DFT results

AcZn$_{2}$PN$_{4}$ (space group I$\bar{4}$2m), neutral P vacancy (VP), 32 atoms per supercell by DFT-PBEsol → net spin moment of the cell 5 μB, largest spin moment on one atom 0.758 μB